monoclinic Cd4CuO5 in C2/c, #15 by r2SCAN+U => density 7.88 g/cm³, energy above competing phases 27 meV/atom